Calculated properties

RhAl (rhodium aluminide) (Pm-3m), freestanding 1.05-nm-thick (110)-oriented thin film, d = 5 ML, current parallel to [1-10], T = 300 K / r²SCAN (remark: not checked against measurements) / ballistic conductance per unit width for a Fermi level shift of -0.2 eV 6.31 G₀/nm / ballistic conductance per unit width for a Fermi level shift of -0.1 eV 5.82 G₀/nm / ballistic conductance per unit width for a Fermi level shift of +0.1 eV 5.17 G₀/nm / ballistic conductance per unit width for a Fermi level shift of +0.2 eV 5.78 G₀/nm
gas-phase reaction GaMe3 + HF → GaMe2F + CH4 / CCSD(T)//PBE0-D3(BJ) (remark: not checked against measurements; the barrier from the reactants' complex may be much higher) / enthalpy of activation, ΔH‡, at T = 298 K for a single step, with separated reactants as the zero of enthalpy 21.8 kJ mol⁻¹
rhombohedrally stacked H-MoTe2 bilayer (AbA/BcB from bottom to top), stacking order: bottom → top, anions: uppercase, doping: symmetric dual gate, carrier temperature: 300 K, geometry: fixed, step: top vacuum − bottom vacuum, each extrapolated to midway between the outermost atoms / rev-vdW-DF2 with spin-orbit coupling (remark: the same calculation in r2SCAN+rVV10 missed its lab check) / electrostatic potential jump at a sheet hole density of 3×10¹³ cm⁻² -16.2 mV / electrostatic potential jump at a sheet hole density of 1×10¹³ cm⁻² -30.6 mV / electrostatic potential jump at a sheet hole density of 0.3×10¹³ cm⁻² -47.0 mV / ΔV (undoped) -59.3 mV / electrostatic potential step at ne = 0.3×10¹³ cm⁻² -55.0 mV / electrostatic potential step at ne = 1×10¹³ cm⁻² -46.5 mV
amorphous SiO2 with 4.1 Si-CH3 per nm², F atom (in C4F5; bonded to C; F-C 1.36 Å; one of 4 alike) of reacted hexafluorobutadiene (split into C5H3F5 (with CH3 from the slab, with no bond to the surface) and F (on Si)), coverage 0.69 per nm² / r2SCAN ΔSCF on r2SCAN+rVV10 geometries (remark: not checked against measurements; one small patch, and a learned potential made the glass; other products may be lower) / F 1s core-level shift relative to F bonded to C in gas-phase C4F6 (heavy-atom neighbor at 1.31 Å) -2.57 eV / initial-state part of the F 1s shift (relative to F bonded to C in gaseous C4F6, 1.31 Å from its heavy neighbour) -1.62 eV / final-state (screening) part of the F 1s shift (relative to F bonded to C in gaseous C4F6, 1.31 Å from its heavy neighbour) -0.95 eV